Calculated properties

r2SCAN+rVV10//rev-vdW-DF2 run on reaction H2* + O* → OH* + H* on Ru/Si-terminated CsCl-type RuSi(110) (remark: the same calculation in rev-vdW-DF2 missed its lab check) finished: activation barrier from the separately adsorbed reactants = 0.88 eV
r2SCAN+rVV10 run on otherwise bare β2(2×4)-reconstructed GaAs(001) surface, reaction H* + H* → H2(g) (recombinative desorption) at a threefold atom at the trench's edge and the dimer atom that it bears (Ga-H and As-H), periodic surface cell, 2.55 nm² finished: zero-point correction to the activation barrier = -0.09 eV, zero-point correction to the reaction energy (to the separated products) = -0.12 eV
ωB97M-V//ωB97X-D3(BJ) run on IrCl3···HCl precursor complex on the gas-phase oxidative-addition pathway to IrHCl4, on the triplet surface (remark: not checked against measurements; strong spin-orbit coupling is left out) finished: enthalpy at 298 K relative to the separated reactants = -64.6 kJ/mol
RPBE//r2SCAN+rVV10 run on ZnF2(110) slab, reaction Zn(hfac)* + F* + Hhfac(g) → Zn(hfac)2* + HF(g) at a top Zn atom (originally bonded to 5 F), 1.65 nm^2 surface supercell (remark: not checked against measurements; a state may be metastable) finished: reaction energy of the ligand's uptake = 2.05 eV
r2SCAN molecular dynamics run on initially bare Cu(111), after adding 9.1 Cl per nm², one impact of a neutral 25 eV Ar atom, incident along the normal, aimed at a point 0.1 Å from the middle of the widest gap between the top atoms, on a line that passes 0.09 Å from Cu 0.5 Å below the top and 1.39 Å from Cu 2.5 Å below the top, slab at 0 K, depths below the host's highest atom, negative above it (remark: one trajectory, not a mean) finished: distance from the projectile to its nearest atom (at 1.2 fs) = 3.73 Å, distance from the projectile to its nearest atom (at 7.1 fs) = 3.34 Å, distance from the projectile to its nearest atom (at 13 fs) = 2.69 Å, distance from the projectile to its nearest atom (at 19 fs) = 2.04 Å, distance from the projectile to its nearest atom (at 25.5 fs) = 1.45 Å, distance from the projectile to its nearest atom (at 28.3 fs) = 1.38 Å
rev-vdW-DF2 run on CH3CH2CH2CH3 on Si-terminated CoSi2(111) finished: C-C bond length within the adsorbate = 1.53 Å
r2SCAN+rVV10 run on β-Si3N4(0001) with 6.0 Si-H and 6.0 NH per nm², surface N atom (bonded to 3 Si; level with the surface's top heavy atom; one of 3 alike) finished: bond length N-Si = 1.73 Å
rev-vdW-DF2 run on one gold atom on free-standing monolayer 1H-TaS2 with one tantalum vacancy (remark: the same calculation in r2SCAN+rVV10 missed its lab check) finished: binding energy (at its deepest site, against the free atom, positive if bound) = 4.68 eV, energy relative to the free atom (at the transition state for passing through) = -3.23 eV, energy relative to bulk Au (at its deepest site) = -1.32 eV, energy relative to bulk Au (at the transition state for passing through) = 0.13 eV, energy relative to an adatom on the pristine sheet (at its deepest site) = -2.91 eV, energy relative to an adatom on the pristine sheet (at the transition state for passing through) = -1.46 eV